1. MgCrO2 (space group R-3m): DFT (PBEsol) (remark: not the ground state) density 4.979 g/cm³, mean distance to the nearest neighbour 2.077 Å, lattice constant a 2.927 Å, lattice constant c 14.61 Å, mean distance from the Cr site to its 6 nearest neighbours 2.095 Å
2. H$_4$ScNF$_4$ (space group I4/mcm, no. 140), at 6 GPa: r2SCAN+D3(BJ) density 2.579 g/cm³, mean distance to the nearest neighbour 1.496 Å, shortest distance from Sc to its first shell of neighbours 1.958 Å, longest distance from Sc to its first shell of neighbours 1.986 Å
3. Co3Pt3Fe2 (space group R3m): DFT (PBE) density 13.61 g/cm³, mean distance to the nearest neighbour 2.559 Å, lattice constant a 2.700 Å, lattice constant c 50.67 Å, mean distance from the Fe site to its 12 nearest neighbours 2.619 Å
4. 2H-GaCuO$_2$ (space group P6$_3$/mmc, no. 194): DFT (PBE) density 6.000 g/cm³, mean distance to the nearest neighbour 1.910 Å, lattice constant a 3.022 Å, lattice constant c 11.57 Å, mean distance from the Ga site to its 6 nearest neighbours 2.021 Å; vs experiment: GaCuO2 (R-3m): density = 6.034 g/cm³ (X-ray)
5. cadmoselite (CdSe): PBE+D3(BJ) density 5.564 g/cm³, mean distance to the nearest neighbour 2.646 Å, lattice constant a 4.321 Å, lattice constant c 7.063 Å, shortest distance from Cd to another atom 2.646 Å; vs experiment: density = 5.66 g/cm³, a = 4.299, c = 7.01 Å (hexagonal)
6. Ti2ZrMoSi4 (space group Pmm2): DFT (r2SCAN) density 5.222 g/cm³, mean distance to the nearest neighbour 2.567 Å, lattice constant a 3.586 Å, lattice constant b 7.384 Å, lattice constant c 4.747 Å, mean distance from the Zr site to its 12 nearest neighbours 2.898 Å
7. Si$_3$CO$_8$ (space group C2, no. 5): DFT (PBE) density 2.534 g/cm³, mean distance to the nearest neighbour 1.529 Å, lattice constant a 6.665 Å, lattice constant b 6.660 Å, lattice constant c 6.622 Å, β of the conventional cell 90.29 °
8. GeSn$_2$C$_2$ (space group R3m, no. 160): rev-vdW-DF2 density 6.384 g/cm³, mean distance to the nearest neighbour 2.134 Å, lattice constant a 3.147 Å, lattice constant c 60.78 Å, mean distance from the Sn site to its first shell of neighbours 2.182 Å
9. VSeClBr (space group Imm2): PBE+D3(BJ) density 4.362 g/cm³, mean distance to the nearest neighbour 2.426 Å, lattice constant a 3.519 Å, lattice constant b 4.778 Å, lattice constant c 11.11 Å, mean distance from the Se site to its 2 nearest neighbours 2.389 Å
10. CoSi (space group F$\bar{4}$3m, no. 216): DFT (PBEsol) density 4.551 g/cm³, mean distance to the nearest neighbour 2.176 Å, lattice constant a 5.026 Å, shortest distance from Co to another atom 2.176 Å; vs experiment: CoSi (P213): density = 6.56 g/cm³ (300 K)
11. SbB$_7$N$_8$ (space group P$\bar{6}$m2, no. 187): PBE+D3(BJ) density 3.001 g/cm³, mean distance to the nearest neighbour 1.607 Å, lattice constant a 2.783 Å, lattice constant c 25.53 Å, mean distance from the Sb site to its 3 nearest neighbours 1.607 Å
12. GeSiC2 (space group Amm2): rev-vdW-DF2 density 3.539 g/cm³, mean distance to the nearest neighbour 1.812 Å, lattice constant a 6.741 Å, lattice constant b 6.332 Å, lattice constant c 10.97 Å
13. CaAu2ZrS4 (space group Pc): DFT (PBEsol) density 6.157 g/cm³, mean distance to the nearest neighbour 2.393 Å, lattice constant a 6.991 Å, lattice constant b 7.953 Å, lattice constant c 6.424 Å, β of the conventional cell 99.27 °
14. CoAg$_3$Cu$_2$Sn$_6$ (space group P$\bar{3}$m1, no. 164): DFT (PBEsol) density 8.493 g/cm³, mean distance to the nearest neighbour 2.639 Å, lattice constant a 4.150 Å, lattice constant c 16.01 Å, mean distance from the Ag site to its 8 nearest neighbours 2.811 Å
15. Ba$_2$CuTe$_3$ (space group P$\bar{6}$, no. 174): DFT (PBE) density 4.027 g/cm³, mean distance to the nearest neighbour 2.825 Å, lattice constant a 8.069 Å, lattice constant c 5.274 Å, mean distance from the Te site to its first shell of neighbours 2.518 Å
16. Sc2InAlN4 (space group Cmmm): DFT (PBE) density 5.341 g/cm³, mean distance to the nearest neighbour 2.184 Å, lattice constant a 6.329 Å, lattice constant b 8.995 Å, lattice constant c 3.143 Å, mean distance from the Al site to its 6 nearest neighbours 2.134 Å
17. PdFe (space group Pm$\bar{3}$m, no. 221): DFT (PBEsol) (remark: not the ground state) density 9.998 g/cm³, mean distance to the nearest neighbour 2.597 Å, lattice constant a 2.998 Å, mean distance from the Pd site to its 8 nearest neighbours 2.597 Å
18. K2NiF4-type Sr$_2$MoO$_4$: DFT (PBEsol) density 5.757 g/cm³, mean distance to the nearest neighbour 2.120 Å, lattice constant a 3.884 Å, lattice constant c 12.81 Å, mean distance from the Mo site to its 6 nearest neighbours 1.993 Å; vs experiment: a = 3.92, c = 12.84 Å (K2MgF4 type)
19. Ga$_3$B$_3$As$_2$Sb$_4$ (space group Cm, no. 8): DFT (PBEsol) density 5.770 g/cm³, mean distance to the nearest neighbour 2.282 Å, lattice constant a 20.21 Å, lattice constant b 3.872 Å, lattice constant c 6.825 Å, β of the conventional cell 108.8 °
20. ordered W$_{0.375}$Mo$_{0.625}$N (space group Pmm2, no. 25), Pmm2 order with 31% unlike pairs: DFT (r2SCAN) density 11.81 g/cm³, mean distance to the nearest neighbour 2.148 Å, lattice constant a 2.845 Å, lattice constant b 11.46 Å, lattice constant c 4.933 Å
21. Fe$_2$CoPt (space group Pmmm, no. 47): DFT (PBEsol) density 12.48 g/cm³, mean distance to the nearest neighbour 2.495 Å, lattice constant a 2.637 Å, lattice constant b 3.519 Å, lattice constant c 5.244 Å, mean distance from the Pt site to its 12 nearest neighbours 2.617 Å
22. delafossite CuYO2 (space group R-3m): DFT (r2SCAN) density 4.990 g/cm³, mean distance to the nearest neighbour 1.933 Å, lattice constant a 3.531 Å, lattice constant c 17.06 Å, mean distance from the Y site to its 6 nearest neighbours 2.282 Å; vs experiment: a = 3.533, c = 17.136 Å (delafossite)
23. SrCaZrVO6 (space group Pmmm): DFT (PBEsol) density 4.885 g/cm³, mean distance to the nearest neighbour 2.103 Å, lattice constant a 3.993 Å, lattice constant b 5.578 Å, lattice constant c 5.585 Å, mean distance from the V site to its 6 nearest neighbours 1.927 Å
24. WO$_2$ (space group R3m, no. 160): rev-vdW-DF2 density 10.33 g/cm³, mean distance to the nearest neighbour 2.051 Å, lattice constant a 2.832 Å, lattice constant c 14.99 Å, mean distance from the O site to its 3 nearest neighbours 2.051 Å; vs experiment: WO2 (P21/c): density = 11 g/cm³
25. BaSrHf2O6 (space group Fm-3m): DFT (PBE) density 7.675 g/cm³, mean distance to the nearest neighbour 2.266 Å, lattice constant a 8.371 Å, mean distance from the Hf site to its 3 nearest neighbours 2.093 Å
26. GeSc$_4$Te$_7$ (space group P$\bar{3}$m1, no. 164): rev-vdW-DF2 density 5.421 g/cm³, mean distance to the nearest neighbour 2.888 Å, lattice constant a 4.129 Å, mean distance from the Sc site to its 6 nearest neighbours 2.943 Å
27. Ag2AuCl3 (space group P-3m1): DFT (PBEsol) density 7.109 g/cm³, mean distance to the nearest neighbour 2.723 Å, lattice constant a 3.911 Å, lattice constant c 9.150 Å, mean distance from the Cl site to its 6 nearest neighbours 2.725 Å
28. Bi$_3$AlO$_6$ (space group Imm2, no. 44): DFT (PBEsol) density 8.705 g/cm³, mean distance to the nearest neighbour 2.070 Å, lattice constant a 3.330 Å, lattice constant b 11.86 Å, lattice constant c 7.246 Å, mean distance from the Bi site to its first shell of neighbours 2.373 Å
29. TaVS$_5$ (space group I4mm, no. 107): DFT (PBEsol) density 3.008 g/cm³, mean distance to the nearest neighbour 2.210 Å, lattice constant a 6.247 Å, lattice constant c 11.10 Å, mean distance from the S site to its 2 nearest neighbours 2.266 Å
30. CuZr (space group R-3m): DFT (PBEsol) density 7.388 g/cm³, mean distance to the nearest neighbour 2.810 Å, lattice constant a 3.019 Å, lattice constant c 13.22 Å, shortest distance from Cu to another atom 2.810 Å; vs experiment: CuZr (amorphous): density = 7.3 g/cm³ (melt-spun metallic glass ribbon)
31. InNbO$_4$ (space group Cmmm, no. 65): DFT (PBE) density 5.924 g/cm³, mean distance to the nearest neighbour 2.018 Å, lattice constant a 6.813 Å, lattice constant b 7.079 Å, lattice constant c 3.158 Å, mean distance from the Nb site to its 6 nearest neighbours 2.010 Å
32. In$_5$AlN$_6$ (space group P31m, no. 157): DFT (PBE) density 6.314 g/cm³, mean distance to the nearest neighbour 2.063 Å, lattice constant a 6.064 Å, lattice constant c 5.658 Å, mean distance from the In site to its 4 nearest neighbours 2.184 Å